Calculated properties

formula  space group  system  functional  remark  result
tetragonal WO₃(001)/tetragonal CaHBr(001)  -  -  r²SCAN+rVV10 with HSE06 band edges  -  valence band offset E_v(WO₃) − E_v(CaHBr) -1.73 eV
Lu₆Ge₄O₁₇  P2/c  substitutional Cl on the O site, Wyckoff position 4g (0.49, 0.42, 0.61), chemical potential limit giving the lowest defect formation energy  r²SCAN with HSE06 band edges  -  defect formation energy E^f for a mid-gap Fermi level 0.74 eV
CoPt₅Sb  P4/mmm  -  r²SCAN + spin-orbit coupling  -  Co orbital moment for magnetization along the a axis 0.064 μB; orbital moment of Co for c-axis magnetisation 0.053 μB
YScFe₄  F4̄3m  -  r2SCAN  -  incompressibility 102 GPa
orthorhombic MgSiN₂(010)/trigonal SiO₂(101̄0)  -  -  r²SCAN+rVV10 with HSE06 band edges  -  valence band offset E_v(MgSiN₂) − E_v(SiO₂) 2.73 eV; conduction band offset E_c(MgSiN₂) − E_c(SiO₂) 0.45 eV
CaCuN  P42/mmc  -  HSE06 + spin-orbit coupling  -  900 K conductivity-to-relaxation-time ratio (undoped) 0.0064 ×10¹⁸ per Ω m s
Mn₂PS₆  P3̄1m  -  r²SCAN + spin-orbit coupling  -  magnetocrystalline anisotropy K -0.13 MJ/m³; MAE -0.067 meV per magnetic atom
orthorhombic Mo₂C(010) on an orthorhombic SiS₂(010) substrate  -  -  r²SCAN+rVV10  -  shortest interfacial contact distance 2.37 angstrom; dipole potential step across the interface -0.38 eV
U₄Os₇Ge₆  Im3̄m  Mössbauer hyperfine parameters of 189Os  r2SCAN  -  mean isomer shift δ (vs. ¹⁸⁹Ir source) -0.15 mm/s
NiPd₄Zn₃  P4/mmm  -  r²SCAN + spin-orbit coupling  -  orbital moment of Pd for c-axis magnetisation 0.000 μB; Pd orbital moment for magnetization along the a axis 0.002 μB
NbAu₈Al₂  C2/m  -  r2SCAN  -  EFG asymmetry (Nb) 0.23
Mn₂Co₅GeB₂  P4/mbm  -  r²SCAN + spin-orbit coupling  -  orbital moment of Mn for c-axis magnetisation 0.013 μB; Mn orbital moment for magnetization along the a axis 0.014 μB
SrIr₄In₈  I4/mmm  -  r2SCAN  -  main component V_zz of the EFG tensor at Ir -10.9 ×10²¹ V/m²; EFG asymmetry (Ir) 0.07
SrLaAgAu  Amm2  -  r2SCAN  -  magnitude of the Au quadrupole coupling constant 222 MHz; highest NQR transition frequency for Au 126 MHz
MnPdPtGa  I-4m2  -  r²SCAN + spin-orbit coupling  -  orbital moment of Mn for c-axis magnetisation 0.017 μB; Mn orbital moment for magnetization along the a axis 0.026 μB
CrNi3Rh2  C2/m  -  r2SCAN  -  density of electronic states at ε_F 1.23 per eV per atom
Cs₆Cl₅  C2/m  -  r²SCAN+rVV10  -  calculated smallest valence-to-conduction band separation at the same k-point 0.90 eV
SrGaAlTe₄  P4/nbm  -  HSE06 + spin-orbit coupling  -  thermopower S (undoped, T = 600 K) -503 uV/K
Cs2I4O11  P21/c  Cs vacancy, site 4e at 0.12 0.25 0.06, in equilibrium with the phases into which the crystal would decompose  r²SCAN with HSE06 band edges  -  formation energy at the VBM for charge state 0 1.49 eV
Cs2(N3)Br  P4/mbm  electrons  HSE06 + spin-orbit coupling  -  peak τ-scaled power factor σS²/τ at 300 K 7.7 ×10¹⁰ W/(m K² s); peak τ-scaled power factor σS²/τ at 600 K 22 ×10¹⁰ W/(m K² s); peak τ-scaled power factor σS²/τ at 900 K 39 ×10¹⁰ W/(m K² s)
CaCo₃P₂  C2/m  -  r²SCAN + spin-orbit coupling  -  Ca orbital moment for magnetization along [−0.77 0 1] -0.002 μB; Ca orbital moment for magnetization along [0.39 0 1] -0.002 μB
BaCdGe  P6₃/mmc  hole carriers  r²SCAN + spin-orbit coupling  The undoped crystal's own electrons and holes change the coefficient by 10 μV/K or more up to 10²⁰ per cm³ at 300 K, up to 10²⁰ at 600 K and up to 10²⁰ at 900 K, and the second set's often at heavier doping and lower temperature too. Those values, of which some even have their sign reversed, hang on the overlap, and on giving electrons and holes the same relaxation time. r2SCAN can close a real gap. HSE06 gives these bands no gap  thermoelectric power at 900 K and a carrier density of 1e+18 cm⁻³ -1 uV/K
CrPd₃Au₄  Immm  -  r²SCAN + spin-orbit coupling  -  Cr orbital moment for magnetization along [0.52 1 0] 0.011 μB; orbital moment of Cr for c-axis magnetisation 0.008 μB
Cs₅Re₂N₆  C2/c  -  r²SCAN+rVV10  -  mean atomic volume 24.8 A^3/atom